WHf3S4Te4 in P3m1 by rVV10 -> enthalpy of formation -0.7 eV/atom